Simulation summary

r²SCAN+U run on MgMn2WO6 (magnesium manganese tungsten oxide) (P2_1/c) finished: rms displacement at 298 K (W, a) = 0.062 Å, rms displacement at 298 K (W, b) = 0.060 Å, rms displacement at 298 K (W, c) = 0.061 Å, rms displacement at 298 K (O, a) = 0.085 Å, rms displacement at 298 K (O, b) = 0.085 Å, rms displacement at 298 K (O, c) = 0.089 Å
r2SCAN meta-GGA run on ZnBeSe2 (zinc beryllium selenide) (P-4m2) finished: largest Pockels coefficient = 1.07 pm/V, largest n3r = 15.6 pm/V, largest n3r over the permittivity along the field = 1.80 pm/V